First-principles data

a-SiO2 with an OH site density of 4.1 sites/nm², reaction O-H* + Hf(NMe2)4 → O-Hf(NMe2)3* + HNMe2 (Hf(NMe2)4 = tetrakis(dimethylamido)hafnium) at a full inhibitor layer of (dimethylamino)dimethyl(octyl)silane (bound by SiMe2(nOct)(NMe2) + H* → SiC10H23* + C2H7N; 2.8 per nm²), less one molecule per cell,, simulation cell cross-section 1.45 nm² by r2SCAN+rVV10 (remark: one patch of a glass that a learned potential made; the reference layer relaxed to a lower form; the slab has a lower form) => Bader net atomic charge of the reacting O at the saddle point -1.52 e, Bader net atomic charge of the reacting H at the saddle point 0.59 e, Bader net atomic charge of the reacting Hf at the saddle point 2.42 e, Bader net atomic charge of the reacting N at the saddle point -1.26 e
a-HfO2 with an OH site density of 6.7 sites/nm², reaction O-[C5H10F3Si]* + Hf(NMe2)4 → O-Hf(NMe2)3* + [C5H10F3Si]NMe2 (Hf(NMe2)4 = tetrakis(dimethylamido)hafnium) at a full inhibitor layer of (dimethylamino)dimethyl(3,3,3-trifluoropropyl)silane (bound by SiMe2(C2H4CF3)(NMe2) + H* → SiC5H10F3* + C2H7N; 1.7 per nm²), simulation cell cross-section 1.19 nm² by r2SCAN+rVV10 (remark: an unconfirmed saddle; one patch of a glass that a learned potential made; other bonds change too) => Bader net atomic charge of the reacting O at the saddle point -1.53 e, Bader net atomic charge of the reacting Si at the saddle point 2.93 e, Bader net atomic charge of the reacting Hf at the saddle point 2.49 e, Bader net atomic charge of the reacting N at the saddle point -1.28 e